Simulation summary

## monoclinic polymorph of Hf0.5Zr0.5O2 (space group P21/c), in-plane cell vectors of the polar phase's (011) plane scaled by +3% biaxial strain, own orientation of lowest energy, one special quasi-random Hf16Zr16O64 cell
r²SCAN+rVV10 results
mean Born charge of hafnium: 5.20 e
mean Born charge of zirconium: 5.27 e
mean Born charge of oxygen: -2.62 e